First-principles data

At the DFT (r2SCAN) level, ScNiSn (P6₃mc) shows a computed band gap of 0.0 eV.